DFT results

DFT-HSE06 gives the Hf6NO(11-20) surface [R-3] (film 11.0 angstroms in thickness) a work function of 3.3 eV.